Calculations on Mo7Ir (Pm-3) with GGA-PBEsol yield an electron-phonon resistivity at 300 K of 28.6 μΩ·cm. Calculations on Mg5PdAl (P4/mmm) with r²SCAN yield an electron-phonon resistivity at 300 K of 7.0 μΩ·cm.